DFT results

SrAu4Ag (F-43m, #216) / GGA-PBEsol / resistivity times mean free path, ρλ (mean over directions): 19.36 10⁻¹⁶ Ω m² / Poisson's ratio (Hill average): 0.357 / longitudinal speed of sound in a polycrystal: 3.369 km/s / transverse speed of sound in a polycrystal: 1.587 km/s / elastic Debye temperature: 196.0 K
HfTiAuCu (P4mm, #99) / GGA-PBEsol / resistivity times mean free path, ρλ (mean over directions): 12.14 10⁻¹⁶ Ω m² / resistivity times mean free path, ρλ (in the basal plane): 10.66 10⁻¹⁶ Ω m² / resistivity times mean free path, ρλ (along c): 16.84 10⁻¹⁶ Ω m² / Poisson's ratio (Hill average): 0.304 / longitudinal speed of sound in a polycrystal: 4.431 km/s / transverse speed of sound in a polycrystal: 2.353 km/s
PdSnSe2 (R-3m) / GGA-PBEsol / resistivity times mean free path, ρλ (mean over directions): 9.357 10⁻¹⁶ Ω m² / resistivity times mean free path, ρλ (in the basal plane): 9.646 10⁻¹⁶ Ω m² / resistivity times mean free path, ρλ (along c): 8.827 10⁻¹⁶ Ω m² / Poisson's ratio (Hill average): 0.341 / longitudinal speed of sound in a polycrystal: 4.031 km/s / transverse speed of sound in a polycrystal: 1.982 km/s
Y2TiInN (P4/mmm, #123) / r²SCAN / resistivity times mean free path, ρλ (mean over directions): 39.36 10⁻¹⁶ Ω m² / resistivity times mean free path, ρλ (in the basal plane): 48.20 10⁻¹⁶ Ω m² / resistivity times mean free path, ρλ (along c): 28.80 10⁻¹⁶ Ω m²
YTiN2 (R-3m, #166) / GGA-PBEsol / resistivity times mean free path, ρλ (mean over directions): 11.03 10⁻¹⁶ Ω m² / resistivity times mean free path, ρλ (in the basal plane): 11.95 10⁻¹⁶ Ω m² / resistivity times mean free path, ρλ (along c): 9.555 10⁻¹⁶ Ω m² / Poisson's ratio (Hill average): 0.215 / longitudinal speed of sound in a polycrystal: 8.544 km/s / transverse speed of sound in a polycrystal: 5.146 km/s
ordered IrGa0.5Al0.5 (P4/mmm, #123) / BEEF-vdW / resistivity times mean free path, ρλ (mean over directions): 18.98 10⁻¹⁶ Ω m² / resistivity times mean free path, ρλ (in the basal plane): 19.29 10⁻¹⁶ Ω m² / resistivity times mean free path, ρλ (along c): 18.40 10⁻¹⁶ Ω m² / Poisson's ratio (Hill average): 0.380 / longitudinal speed of sound in a polycrystal: 4.528 km/s / transverse speed of sound in a polycrystal: 1.992 km/s
CuZr2N (R3m) / GGA-PBEsol / resistivity times mean free path, ρλ (mean over directions): 27.45 10⁻¹⁶ Ω m² / resistivity times mean free path, ρλ (in the basal plane): 24.19 10⁻¹⁶ Ω m² / resistivity times mean free path, ρλ (along c): 37.58 10⁻¹⁶ Ω m² / Poisson's ratio (Hill average): 0.349 / longitudinal speed of sound in a polycrystal: 5.531 km/s / transverse speed of sound in a polycrystal: 2.666 km/s
SrMgPd2 (R-3m, #166) / GGA-PBEsol / resistivity times mean free path, ρλ (mean over directions): 13.64 10⁻¹⁶ Ω m² / resistivity times mean free path, ρλ (in the basal plane): 11.10 10⁻¹⁶ Ω m² / resistivity times mean free path, ρλ (along c): 25.14 10⁻¹⁶ Ω m² / Poisson's ratio (Hill average): 0.264 / longitudinal speed of sound in a polycrystal: 3.691 km/s / transverse speed of sound in a polycrystal: 2.089 km/s